First-principles data

Within r2SCAN, NaMnHO (space group I212121, orthorhombic) is found to have a maximum altermagnetic spin splitting of 0.31 eV, a mean altermagnetic band splitting of 0.086 eV and an energy of the lowest non-altermagnetic order relative to the lowest altermagnetic order of 32.9 meV per magnetic atom.
Hg2B2O5 (space group P-1) was studied in r2SCAN, where its K0 equals 36 GPa.
Within r2SCAN, Li3PrAs2 (space group P-3m1, trigonal) (remark: 4f moments left out) is found to have a net magnetization of 0.00 μB per atom.
YMnCo4 (space group F-43m, cubic) was studied in r2SCAN, where its calculated density equals 7.53 g/cc, its cohesive energy equals 4.50 eV per atom and its density of states at the Fermi level equals 1.107 per eV per atom.